{"formula": "Au3 Zn1", "sg": "Pm-3m", "xc": "MACE-MPA-0 (machine-learned potential)", "shear modulus (Hill average) [GPa]": 19.27, "Young's modulus (Hill average) [GPa]": 54.93, "elastic constant C11 [GPa]": 141.7, "elastic constant C12 [GPa]": 112.6, "elastic constant C44 [GPa]": 23.26, "Poisson's ratio (Hill average)": 0.425}
{"formula": "alpha-rhombohedral B", "case": "uniaxial [11-20] strain of +1.5%", "xc": "HSE", "calculated smallest direct gap [eV]": 2.670, "measured": "B (amorphous): smallest direct gap 1.38 eV (film, from spectral dependence of imaginary permittivity, optical constants)"}
{"formula": "CaHfSi2O7", "sg": "C2", "xc": "r²SCAN", "formation energy [eV/atom]": -3.37}
{"formula": "Ag1 Sc1 Te2", "sg": "P-421m", "xc": "HSE", "remark": "without LO-TO splitting", "highest zone-center phonon [cm-1]": 204}
{"formula": "Cl6 Cs2 Ga1 Li1", "sg": "P-3m1", "xc": "GGA-PBEsol", "elastic constant C13 [GPa]": 2.76, "elastic constant C33 [GPa]": 38.83, "elastic constant C44 [GPa]": 3.39, "Poisson's ratio (Hill average)": 0.281, "longitudinal speed of sound in a polycrystal [km/s]": 2.615, "transverse speed of sound in a polycrystal [km/s]": 1.444}
{"formula": "Al3 Co2 W1", "sg": "P4/mmm", "xc": "PET-OMAD-S (machine-learned potential)", "elastic constant C44 [GPa]": 138.5, "Poisson's ratio (Hill average)": 0.290, "longitudinal speed of sound in a polycrystal [km/s]": 6.038, "transverse speed of sound in a polycrystal [km/s]": 3.286, "elastic Debye temperature [K]": 470.2}
{"formula": "Al3 As4 Ga1 In2 P2", "sg": "Cm", "case": "at 4 GPa", "xc": "GGA-PBEsol", "remark": "without LO-TO splitting", "highest zone-center phonon [cm-1]": 414}
{"formula": "Au1 Mo1 Zr2", "sg": "P4/mmm", "xc": "GGA-PBEsol", "elastic constant C13 [GPa]": 121.6, "elastic constant C33 [GPa]": 190.8, "elastic constant C44 [GPa]": 36.52, "Poisson's ratio (Hill average)": 0.381, "longitudinal speed of sound in a polycrystal [km/s]": 4.435, "transverse speed of sound in a polycrystal [km/s]": 1.948}
{"formula": "TaRuCo", "sg": "P63/mmc", "case": "at 3 GPa", "xc": "PET-OMat-S (machine-learned potential)", "remark": "without LO-TO splitting", "highest zone-center phonon [cm-1]": 251}
{"formula": "TiPtZnIn", "sg": "F-43m", "xc": "HSE", "formation energy [eV/atom]": -0.51}
{"formula": "VPd2", "sg": "Cmcm", "xc": "LDA", "magnetic moment [μB/atom]": 0.11}
{"formula": "Br4 Ca1 Cl2 Li2 Mg1", "sg": "P1", "case": "uniaxial [010] strain of -1%", "xc": "r²SCAN", "energy relative to the unstrained cell [meV/atom]": 0.284, "uniaxial stress, positive in tension [GPa]": -0.369}
{"formula": "Ge1 Sb1 Sc1", "sg": "P4/nmm", "xc": "r²SCAN", "formation energy [eV/atom]": -0.55}
{"formula": "Se1 Sn1", "sg": "P3m1", "xc": "rev-vdW-DF2", "formation energy [eV/atom]": -0.40, "measured": "Se1 Sn1 (Pnma): formation enthalpy -92 kJ/mol (298 K)"}
{"formula": "B2 Y1", "sg": "I4/mmm", "xc": "LDA", "lowest optical phonon at the zone centre (negative if imaginary) [cm⁻¹]": 220.5}
{"formula": "Cu1 Pd1 Zn1", "sg": "I4mm", "xc": "RPA@r2SCAN", "formation energy [eV/atom]": -0.33}
{"formula": "Ga5 Mg2 Zn1", "sg": "Cmmm", "xc": "PET-MAD-S 1.6 (machine-learned potential)", "shear modulus (Hill average) [GPa]": 15.51, "Young's modulus (Hill average) [GPa]": 42.60, "Poisson's ratio (Hill average)": 0.374, "longitudinal speed of sound in a polycrystal [km/s]": 3.757, "transverse speed of sound in a polycrystal [km/s]": 1.688, "elastic Debye temperature [K]": 217.7}
{"formula": "Ag1 Ba1 La2", "sg": "P4mm", "xc": "GGA-PBEsol", "resistivity times mean free path, ρλ (mean over directions) [10⁻¹⁶ Ω m²]": 15.84, "resistivity times mean free path, ρλ (in the basal plane) [10⁻¹⁶ Ω m²]": 15.35, "resistivity times mean free path, ρλ (along c) [10⁻¹⁶ Ω m²]": 16.91, "Poisson's ratio (Hill average)": 0.258, "longitudinal speed of sound in a polycrystal [km/s]": 2.620, "transverse speed of sound in a polycrystal [km/s]": 1.497}
{"formula": "Cd4 La1 Y1", "sg": "F-43m", "xc": "HSE03", "volume [Å³/atom]": 25.5}
{"formula": "RbO3", "sg": "P21", "xc": "MS1", "remark": "doubtful: it includes the strain energy of another functional's geometry", "formation energy [eV/atom]": -0.59}
{"formula": "La2 S2 Te1", "sg": "Immm", "xc": "HSE", "calculated band gap [eV]": 2.73}
{"formula": "layered hexagonal ScN", "xc": "M06-2X", "calculated band gap [eV]": 4.26, "measured": "ScN (Fm-3m): band gap 0.9 eV"}
{"formula": "BaAgPSe3", "sg": "P21/m", "xc": "r²SCAN", "density of states within about 0.4 eV of the Fermi level [states/eV per atom]": 0.120}
{"formula": "ordered CdS0.4Te0.6", "sg": "I-4m2", "xc": "HSE", "electron effective mass [m_e]": 0.12}